{"formula": "As5Ga6InSb2", "sg": "Imm2, No. 44", "case": "P = 3 GPa", "xc": "HSE06", "theoretical band gap [eV]": 0.8}